Simulation summary

TaZr2 in I4/mmm by vdW-DF2 (remark: doubtful) -> mean Fermi velocity 2.556 10⁵ m/s
tetragonal MgPt in #123 by SCAN (remark: doubtful) -> mean Fermi velocity 11.18 10⁵ m/s
vulcanite CuTe in #59 by optPBE-vdW -> mean Fermi velocity 6.877 10⁵ m/s
tetragonal LaZrPd$_2$ in #123 by BEEF-vdW (remark: doubtful) -> mean Fermi velocity 3.323 10⁵ m/s
tetragonal TaPd in #129, -1.5% biaxial strain parallel to (001) by LDA (remark: doubtful) -> mean Fermi velocity 4.429 10⁵ m/s
tetragonal Hf$_2$VAu in #123 by r2SCAN -> mean Fermi velocity 3.459 10⁵ m/s, Drude plasma energy (mean over directions) 4.635 eV, Drude plasma energy (in the basal plane) 5.017 eV, Drude plasma energy (along c) 3.758 eV, resistivity times mean free path, ρλ (mean over directions) 9.318 10⁻¹⁶ Ω m², resistivity times mean free path, ρλ (in the basal plane) 8.125 10⁻¹⁶ Ω m²
cubic AgCu in #221, in the PdCu lattice by vdW-DF3-opt2 (remark: doubtful) -> mean Fermi velocity 11.09 10⁵ m/s
tetragonal AuSn$_2$In in #119, in the AuAg$_2$In lattice by HSE06 (remark: doubtful) -> mean Fermi velocity 14.38 10⁵ m/s